* hexagonal Sc2BiSe (space group #194): r2SCAN shear modulus of elasticity 46 GPa, Young modulus 114 GPa
* tetragonal Y4In3Ga(AsO4)8 (space group #121): B3LYP theoretical bandgap 4.42 eV